First-principles data

According to LDA+SOC, In2SiZr3 (P4/mmm, No. 123) (on the lattice of Zr3In2Al) has a density of states within about 0.2 eV of the Fermi energy of 0.633 states/eV per atom.
According to DFT (r2SCAN), CaSi2SrZn2 (P-3m1, No. 164) has a density of states within about 0.2 eV of the Fermi energy of 0.182 states/eV per atom, an isotropically averaged Drude plasma energy of 1.526 eV, a free-carrier plasma energy in the ab plane of 1.743 eV, an unscreened plasma frequency along c of 0.951 eV, a bulk resistivity × MFP, directional mean of 83.89 10⁻¹⁶ Ω m² and a ρ0λ within the basal plane of 70.49 10⁻¹⁶ Ω m².
At the DFT (PBEsol) level, Mn2NiSi (P4/mmm, No. 123) shows a density of states within about 0.2 eV of the Fermi energy of 0.895 states/eV per atom, an average vF of 2.242 10⁵ m/s, a spin polarisation in the vicinity of the Fermi level of -2.81 %, a shear modulus (VRH average) of 90.93 GPa, a modulus of elasticity (Hill average) of 236.1 GPa and a maximum local spin moment of 1.869 Bohr magnetons.
At the LDA (VWN) level, RhZr (Pnma, No. 62) (on the lattice of ZrAl) shows a density of states within about 0.2 eV of the Fermi energy of 0.660 states/eV per atom.
According to hybrid DFT (HSE06), Mg4IrCuGe2 (P-6m2) has a density of states within about 0.2 eV of the Fermi energy of 0.202 states/eV per atom.
According to TM, KMnSe2 (I-4m2) has a density of states within about 0.2 eV of the Fermi energy of 0.392 states/eV per atom, an average vF of 3.494 10⁵ m/s, a spin polarisation in the vicinity of the Fermi level of 100 % and a maximum local spin moment of 3.809 Bohr magnetons.
At the BEEF-vdW level, Ag7Ir (Fm-3m, No. 225) (+3% biaxial strain in the (001) plane) shows a density of states within about 0.2 eV of the Fermi energy of 0.381 states/eV per atom, an E_strain of 6.841 meV atom⁻¹ and an average in-plane stress (tensile positive) of 1.818 GPa.
At the optB88-vdW level, PdW8 (I4/mmm, No. 139) shows a density of states within about 0.2 eV of the Fermi energy of 0.839 states/eV per atom.
According to rVV10, MoSe2 (R-3m) has a density of states within about 0.2 eV of the Fermi energy of 0.358 states/eV per atom and an average vF of 3.489 10⁵ m/s.
According to MGGAC, SnPbGe4 (Imm2) has a density of states within about 0.2 eV of the Fermi energy of 0.074 states/eV per atom.
At the MGGAC level, Al3As5BSb (R3m, No. 160) shows a density of states within about 0.2 eV of the Fermi energy of 0.322 states/eV per atom.
According to HISS, AgCdTiZn (P4mm, No. 99) (on the lattice of TiAgZnIn) has a density of states within about 0.2 eV of the Fermi energy of 0.506 states/eV per atom and an average vF of 5.395 10⁵ m/s.